First-principles data

wolframite-type zinc tungstate, substitutional Re on the W site (Re$_{\mathrm{W}}$), substituted fraction x = 1/4 by MS1 -> net spin magnetisation per cell 1 μB, highest spin magnetic moment among all atomic sites 0.676 μB
tetragonal F$_{4}$PdZn (space group I$\bar{4}$), neutral F self-interstitial (F$_{\mathrm{i}}$), 24-atom simulation cell by hybrid DFT (HSE06) -> calculated max. energy gap near E$_{F}$ 1.866 eV, calculated HOMO-LUMO energy gap ΔE$_{HL}$ 1.866 eV, net spin magnetisation per cell 1 μB, highest spin magnetic moment among all atomic sites 0.320 μB
tetragonal AuCs$_{2}$H$_{5}$ (space group I4mm), (100) surface, thickness t = 15.5 Å by WC -> IP 3.12 eV
trigonal Pt$_{5}$S$_{4}$Se$_{5}$Te (space group P3m1), neutral S antisite on the Pt site (S$_{\mathrm{Pt}}$) (site 4 of 5), vs. pure elements, 45 atoms/cell by DFT (LDA) (remark: doubtful: it includes the strain energy of another functional's geometry) -> formation energy E$_{f}$ 1.05 eV